{"compound": "AgCuNb₂O₆", "space_group": "P2₁", "method": "r²SCANh", "remark": "doubtful: it includes the strain energy of another functional's geometry", "E_mix (ref. CuNbO₃ and AgNbO₃, both P21/c) [meV atom⁻¹]": 24.36}